| Crystal | Symmetry | System | Functional | Remark | Result |
|---|---|---|---|---|---|
| Nb2MoVS8 | Pmm2, No. 25 | - | rVV10 | - | calculated band gap 0.00 eV |
| La2Cr3Si | P6_3/mmc, No. 194 | - | r²SCAN | - | density 6.562 g/cm³; lattice constant a 5.419 Å; lattice constant c 9.192 Å; mean distance from the La site to its 16 nearest neighbours 3.295 Å |
| LuSbO4 | I4_1/amd, No. 141 | - | SCAN | - | onset of strong absorption (10 per μm) 3.799 eV; reflectance at 589 nm 12.71 %; refractive index at 589 nm 2.108; extinction coefficient at 589 nm 0.000; refractive index at 193 nm 2.273; extinction coefficient at 193 nm 0.396 |
| Sr2RuS4 | I4/mmm, No. 139 | at 2 GPa | WC | - | volume 21.9 Å³ per atom |
| Sr3CuTiO6 | C2/c, No. 15 | - | HSE | - | calculated band gap 3.27 eV |
| barium hexafluorostannate | Fm-3m, No. 225 | +0.8% biaxial strain in the (111) plane | GGA-PBEsol | - | volume 23.5 Å³ per atom |
| Sr2HfBiO6 | P2_1/c, No. 14 | - | r²SCAN | - | volume 14.6 Å³ per atom |
| MnIr2Zn | R-3m, No. 166 | - | PBEsol+DMFT | - | largest lasting moment of a d shell in the paramagnet 3.284 μB; largest instantaneous moment of a d shell 3.508 μB |
| MgZnIn2 | R-3m | - | PET-MAD-S 1.6 (machine-learned potential) | without LO-TO splitting | highest zone-center phonon 232 cm⁻¹ |
| Co3Pb | Cmcm, No. 63 | - | GGA-PBEsol | - | lowest optical phonon at the zone centre (negative if imaginary) 63.21 cm⁻¹ |
| NbRuCu4 | F-43m, No. 216 | - | HSE | - | lowest optical phonon at the zone centre (negative if imaginary) 102.5 cm⁻¹ |
| MgMnMo2O8 | P2, No. 3 | - | SCAN0 | - | calculated band gap 3.50 eV |
| TiWNi2Si4 | P2/m, No. 10 | - | r²SCAN | - | volume 13.2 Å³ per atom |
| MgCoIrSn | F-43m, No. 216 | - | GGA-PBEsol | - | magnetic moment 0.08 μB per atom |
| Mg3Pd4Cd2 | P-3m1 | - | LAK | - | density of states within about 0.2 eV of the Fermi level 0.327 states/eV per atom |
| LiLuNiGe | F-43m | - | EV93 | - | birefringence (extraordinary less ordinary index) 0.000 |
| Sr3ZnBi2O9 | P-3m1, No. 164 | - | GGA-PBEsol | - | formation energy -1.80 eV per atom |
| Ag2As2S7 | C2/m, No. 12 | on the lattice of Ag2P2S7 | TPSS | - | density of states within about 0.4 eV of the Fermi level 0.540 states/eV per atom |
| Sc3CoIn | P6_3/mmc, No. 194 | - | r²SCAN | - | volume 21.0 Å³ per atom |
| FeNi2Ga | P4/mmm, No. 123 | - | r²SCAN | - | density of states within about 0.2 eV of the Fermi level 0.491 states/eV per atom; mean Fermi velocity 4.032 10⁵ m/s; spin polarisation near the Fermi level -27.56 %; largest spin moment on one atom 2.983 μB |
| Pb4SbAsBr2 | I-4m2 | - | PET-OMat-S (machine-learned potential) | - | formation energy -0.36 eV per atom |
| 2H-tungsten(IV) telluride | P6_3/mmc, No. 194 | +1.5% uniaxial strain along [11-20] | HLE17 | - | calculated smallest direct gap 0.905 eV |
| CuV3O8 | C2/m | +1% biaxial strain in the (010) plane, other dimensions held | r²SCAN | doubtful | calculated band gap 0.00 eV |
| lithium hexafluorohafnate | P-31m, No. 162 | - | GGA-PBEsol | - | static dielectric constant 9.3 |